polar orthorhombic (Pca21) Hf0.5Zr0.5O2 with Ti on 9.38% of the cation sites, stress-free, one quasi-random Zr15Hf14Ti3O64 cell, single domain, axis 1 the long one and 3 along the polarization as counted from fluorite | DFT-HSE06 (remark: not checked against measurements) | stiffness coefficient C44: 87 GPa | stiffness coefficient C55: 64 GPa | stiffness coefficient C66: 112 GPa
Hf₀.₅Zr₀.₅O₂:Ce (Pca2₁, Ce on 12.5% of cation sites), (111) film, -2% biaxial strain, Hf₁₄Zr₁₄Ce₄O₆₄ SQS cell, single domain, axis 1 = long axis, axis 3 ∥ P (fluorite reference) | DFT-r2SCAN (remark: not checked against measurements) | stiffness coefficient C44: 83 GPa | stiffness coefficient C55: 82 GPa | stiffness coefficient C66: 119 GPa
polar orthorhombic (Pca21) ZrO2 with Mg on 3.12% of the cation sites and compensating vacancies on 1.56% of the O sites, (111) film at 0% biaxial strain, one quasi-random Zr31MgO63 cell, single domain, axis 1 the long one and 3 along the polarization as counted from fluorite | DFT (LDA) (remark: not checked against measurements) | stiffness coefficient C44: 80 GPa | stiffness coefficient C55: 83 GPa | stiffness coefficient C66: 118 GPa
polar orthorhombic (Pca21) ZrO2 with Al on 9.38% of the cation sites and V on 9.38% of the cation sites, stress-free, one quasi-random Zr26Al3V3O64 cell, single domain, axis 1 the long one and 3 along the polarization as counted from fluorite | DFT-PBEsol (remark: not checked against measurements) | stiffness coefficient C44: 64 GPa | stiffness coefficient C55: 46 GPa | stiffness coefficient C66: 66 GPa